formula; system; functional; remark; nuclear quadrupole coupling constant C_Q of ¹⁷O [MHz]; EFG asymmetry parameter η
low-density amorphous structure of InGaZnO4 at 4.75 grams per cubic centimetre; O atom (bonded to 2 In and 1 Zn at 1.89 to 2.11 Å), defect-free, quenched sample 5; r2SCAN; "such values missed their lab check; a learned potential made the glass"; 5.34; 0.41